Formula  Symmetry  Case  Functional  Average κL at 300 K (MLIP, BTE) [W m-1 K-1]  MLIP-BTE lattice thermal conductivity κL in the best-conducting direction at 300 K [W m-1 K-1]  Lowest directional lattice thermal conductivity at 300 K from the Boltzmann transport equation with a machine-learning interatomic potential [W m-1 K-1]  max-to-min anisotropy ratio of the phonon thermal conductivity at 300 K from BTE calculations with a machine-learned force field  Tr(κL)/3 of the isotope-pure crystal at 300 K from the phonon Boltzmann equation with an ML interatomic potential [W m-1 K-1]  Mean relative phonon linewidth at 300 K (BTE, machine-learning potential) [%]  measured
cubic ZnO (zinc oxide)  F-43m, No. 216  temperature: 300  Boltzmann equation in PET-MAD, on a structure that the potential relaxed and DFT didn't  65.09  65.09  65.09  1.00  73.35  0.63  ZnO (wurtzite, P63mc): thermal conductivity 0.54 W/(cm K) (300 K)
orthorhombic IrGeP  Pmn21, No. 31  temperature: 300  Boltzmann equation in PET-MAD, on a structure that the potential relaxed and DFT didn't  23.16  26.36  20.62  1.28  24.33  0.53  -